When La₄BiO₄I (#65) is calculated with PBE, the magnetization M is 0.00 μB/atom.

We ran r2SCAN+rVV10 on Cs2AgAuCl6 (P4/mmm) and found that its magnetization M is 0.00 μB/atom.

When Na₄Be₇P₆ (#5) is calculated with PBE, the magnetization M is 0.00 μB/atom.

We ran r2SCAN+rVV10 on Cs₂AsCl₅ (#63) and found that its magnetization M is 0.00 μB/atom.

When KH₃F₄ (#167) is calculated with PBE, the magnetization M is 0.00 μB/atom.

We ran r²SCAN on CsMgNpSe2S (Cmcm) and found that its magnetization M is 0.67 μB/atom.

We ran r2SCAN+rVV10 on KLiPtTe₂ (#11) and found that its magnetization M is 0.00 μB/atom.

We ran PBE on CeRu₅Al₄ (#12) and found that its magnetization M is 0.00 μB/atom.

We ran r²SCAN on Ni₃Si(BO₃)₂(CO₃)₂ (#148) (remark: the magnetic order is undecided) and found that its magnetization M is 0.10 μB/atom.

When perovskite FeTiO3 (Pnma) is calculated with r2SCANh, the magnetization M is 0.00 μB/atom.

We ran r²SCAN on Fe₅Rh₂Ga (#119) and found that its magnetization M is 1.89 μB/atom.

We ran r²SCAN on AgRuF₇ (#5) and found that its magnetization M is 0.00 μB/atom.

We ran r²SCAN on Li₂CaF₄ (#129) and found that its magnetization M is 0.00 μB/atom.

We ran r²SCAN on MgNb₂N₄ (#92) and found that its magnetization M is 0.00 μB/atom.

We ran r²SCAN on Te₂Br (ditellurium bromide) (#59) and found that its magnetization M is 0.00 μB/atom.

We ran r²SCAN on LaPt₂Al (#62) and found that its magnetization M is 0.00 μB/atom.

When Lu₂Re₂Si₂C (#12) is calculated with r²SCAN, the magnetization M is 0.00 μB/atom.

We ran r²SCAN on Na₂Sn₂Sb (#2) and found that its magnetization M is 0.00 μB/atom.

When norsethite barium magnesium carbonate (#167) is calculated with r2SCAN+rVV10, the magnetization M is 0.00 μB/atom.

We ran r2SCAN+rVV10 on TlAuSe (#51) and found that its magnetization M is 0.00 μB/atom.

When Li₂Ni₁₂P₇ (#174) is calculated with r²SCAN, the magnetization M is 0.00 μB/atom.

When AlN (aluminum nitride) is calculated with HSEsol, the magnetization M is 0.00 μB/atom.

We ran r²SCAN on Hf₆N (#162) and found that its magnetization M is 0.00 μB/atom.

When MgMn2GaN (P4/mmm) is calculated with r²SCAN, the magnetization M is 0.00 μB/atom.